Calculated properties

compound; symmetry; functional; Hill-averaged shear modulus GH [GPa]; Young's modulus (Voigt–Reuss–Hill average) [GPa]; c11 [GPa]; c12 [GPa]; c13 [GPa]; c33 [GPa]
Ir2Zn3; P-3m1, #164; GGA-PBEsol; 53.22; 143.8; 243.3; 131.6; 88.45; 349.7